[PBEsol+U] TaVO4 (space group P2/m) (remark: not the ground state): largest atomic spin magnetic moment = 1.962 μB
[r²SCAN] CsCl-type TiCu: largest atomic spin magnetic moment = 0.669 μB
[PBE+U] BaMnFeO4 (space group Cmc21): largest atomic spin magnetic moment = 4.160 μB
[r²SCAN] CaMnCo4O8 (space group F-43m): largest atomic spin magnetic moment = 4.370 μB
[HSE] K4MoPtF12 (space group R-3m): largest atomic spin magnetic moment = 1.109 μB
[PBE+U] Ni2Mn2O7 (space group Fd-3m): largest atomic spin magnetic moment = 4.200 μB
[GGA-PBE] SrNi3Ge2 (space group P63/mmc): largest atomic spin magnetic moment = 0.000 μB
[PBE+U] EuMgF4 (space group Cmcm): largest atomic spin magnetic moment = 6.740 μB
[LDA] VSnS4 (space group P-3m1), -2% axial strain in the [1-100] direction: largest atomic spin magnetic moment = 1.201 μB, E_strain = 2.875 meV per atom, σ (uniaxial, tension positive) = -2.649 GPa
[GGA-PBE] BeCo2O3 (space group Imm2), (001) plane strained biaxially by -3%: largest atomic spin magnetic moment = 2.205 μB, E_strain = 7.927 meV per atom
[GGA-PBE] Lu2Co3Al5 (space group Ibam): largest atomic spin magnetic moment = 0.000 μB
[HSE] corundum-type V2O3: largest atomic spin magnetic moment = 1.468 μB [experimental value: ordered moment 1.2 μB (for V)]